DFT results

crystal	space group	system	method	average volume per atom [Å3/atom]
MgAg$_2$GeS$_2$Se$_2$	Fmm2, orthorhombic	-	SevenNet-0 (machine-learned potential)	24.9
MoNbSiC$_3$	P3m1, trigonal	P3m1 order with 36% unlike pairs	PET-OMat-S (machine-learned potential)	12.6